Formula, Space group, System, Theory, Result
strontium nickel copper silicide Sr2NiCu3Si2, "P3m1, #156", "(11-20) surface plane, 4.1 Å thick", HSE03, D(E) averaged from about 0.2 eV below to about 0.2 eV above E_F 0.488 states/eV per atom
MnPtCu2 intermetallic, "I4/mmm, #139", -, r2SCAN, unit-cell parameter a 3.738 Å; lattice parameter c 7.578 Å